DFT results

amorphous phase of In-Ga-Zn-O with 3:1:1 cation stoichiometry, In atom (bonded to 6 O; 3.92 Å from the defect) at an O vacancy holding one H (charge +1; as H on metal; the missing O was bonded to 2 In and 1 Ga; nearest metals Ga at 1.6 Å, In at 2.2 Å, In at 2.6 Å, In at 3.2 Å and In at 3.6 Å) | DFT-r2SCAN (remark: not checked against measurements; a learned potential made the glass; without the cell's charged background, about 0.2 eV higher per unit of positive charge; with the core hole its sign may differ) | initial-state In 1s binding-energy shift (relative to its element's mean in the defect-free film) 0.63 eV | initial-state In 1s binding-energy shift (relative to the same atom without the defect) 0.04 eV
gallium arsenide (F-43m), 1/6[11-2](111) slip, glide-set slip | HSE06 on r²SCAN geometries (remark: not checked against measurements) | unstable stacking fault energy (relaxed only along the normal) 1341 mJ/m² | fault energy after the whole slip (relaxed only along the normal) 40.7 mJ/m²
amorphous Si$_{36}$N$_{22}$C$_{28}$H$_{54}$ (SiCN:H, [H] = 39 at.%), reaction Si-N + CH3OH → Si-OCH3 + H-N of one molecule with one Si-N bond, for one typical Si–N bond of length 1.77 Å, Si bound to 1 N and 3 C, departing N bound to 3 Si, Si–N–Si angles of 113° and 119° to this bond | rev-vdW-DF2 on r²SCAN+rVV10 geometries (remark: barely checked against measurements; the glass is a bond-switching model; probably about 0.2 eV too low, to judge by coupled cluster on molecules) | transition-state energy (relative to the free gas and the empty glass) 1.53 eV | activation barrier (from the molecule's lowest state beside the bond) 1.85 eV
initially bare Cu(100), after adsorbing 11.8 N per nm², 1.01 nm² cell | r²SCAN+rVV10 (remark: from a provisional projection; the slab may be too thin) | mean ICOHP of the intact back bonds to Cu before the modification (surface Cu bonded to 2 N of the added atoms) -0.87 eV | mean ICOHP of the intact back bonds to Cu after the modification (surface Cu bonded to 2 N of the added atoms) -0.50 eV